monoclinic Fe3Ni3Sb4 (Pm) was studied in r²SCAN+rVV10 (remark: the magnetic order is undecided), where its maximum on-site magnetic moment equals 2.83 μB, its saturation magnetic polarisation Js equals 0.56 T, its spin polarization ratio at the Fermi energy (absolute value) equals 21 % and its ferromagnetic stabilization energy relative to the lowest competing magnetic order equals 0.0 meV per magnetic atom.

Within r²SCAN+rVV10, orthorhombic ZrRuP2 (Cmc21) is found to have a density of 6.66 g/cm^3, an energy above the convex hull of competing phases of 48 meV atom⁻¹, a cohesive energy of the solid of 6.01 eV/atom and a DOS at the Fermi level of 0.23 per eV per atom.

trigonal V2FeIr (P-3c1) was studied in r²SCAN, where its mean atomic volume equals 13.2 Å³ per atom.

Within r²SCAN, CsSbO3 (R-3) is found to have a net spin moment of 0.00 μB per atom.

the tetragonal Mn4Pt2Cu2N(111) surface (P4/mmm) was studied in r²SCAN, where its γ_surf equals 1.71 J/m^2.

Within r²SCAN+U, triclinic Cu3NiO4 (P-1) is found to have a net spin moment of 0.00 μB per atom.

The (111) surface of Ni5Pt2 (C2/m) was studied in r²SCAN, where its γ_surf equals 2.09 J/m^2.

corundum-type In2O3 (R-3c) was studied in HSE06, where its theoretical energy band gap equals 2.74 eV. Experiment gives it a band gap of 3.0 eV (corundum type, approximate).